Calculated properties

slab model of the orthorhombic Pca21 Hf0.5Zr0.5O2 (011) surface (free-standing, 8 cation layers), polar axis c, Hf and Zr in alternate planes, with 2 × (F⁻ added on the positive face and O replaced by F on the negative face) per 37 Å² cell by one-shot HSE06 on r2SCAN+rVV10 orbitals and geometries (remark: not checked against measurements) => parent-crystal ΔE vs. bulk monoclinic (P21/c) 66.1 meV per cation